Simulation summary

* PbSrBaF₆ (Imm2): PET-MAD-S 1.6 (machine-learned potential) transverse wave speed cT in a polycrystalline solid 2.185 km s⁻¹, Debye temperature from elastic constants 279.5 K
* Al₂CoPt₅Pd (Fmm2): PET-OMat-S (machine-learned potential) transverse wave speed cT in a polycrystalline solid 2.022 km s⁻¹, Debye temperature from elastic constants 277.3 K
* MoNbHf₄C₄N₂ (C2): PET-MAD-S 1.6 (machine-learned potential) transverse wave speed cT in a polycrystalline solid 3.510 km s⁻¹, Debye temperature from elastic constants 513.8 K
* Ba6MgPbO2 (Fm-3m): HSE06 transverse wave speed cT in a polycrystalline solid 1.464 km s⁻¹, Debye temperature from elastic constants 151.1 K
* ScKRbSbTe₄ (P2/m): PBEsol transverse wave speed cT in a polycrystalline solid 1.915 km s⁻¹, Debye temperature from elastic constants 195.4 K
* InCuSrSeS₂ (Cmc2₁): PET-OMat-S (machine-learned potential) transverse wave speed cT in a polycrystalline solid 1.805 km s⁻¹, Debye temperature from elastic constants 214.6 K
* Al₃Au₃SeS₅ (Cm): MACE-MPA-0 (machine-learned potential) transverse wave speed cT in a polycrystalline solid 2.101 km s⁻¹, Debye temperature from elastic constants 257.0 K
* B₅P₂AsSb₂ (P1): r2SCAN transverse wave speed cT in a polycrystalline solid 5.036 km s⁻¹, Debye temperature from elastic constants 676.8 K
* In₂Cu₂TeSeS₂ (P1): r2SCAN transverse wave speed cT in a polycrystalline solid 2.084 km s⁻¹, Debye temperature from elastic constants 240.7 K
* SrCa3Au8Al4 (Imm2): PET-OMat-S (machine-learned potential) transverse wave speed cT in a polycrystalline solid 1.806 km s⁻¹, Debye temperature from elastic constants 212.3 K
* La₈Sb₃As₂S₃ (C2/m): MACE-MPA-0 (machine-learned potential) transverse wave speed cT in a polycrystalline solid 2.446 km s⁻¹, Debye temperature from elastic constants 260.0 K
* Ga₃AlBaO₇ (P6₃): MACE-MPA-0 (machine-learned potential) transverse wave speed cT in a polycrystalline solid 3.578 km s⁻¹, Debye temperature from elastic constants 506.0 K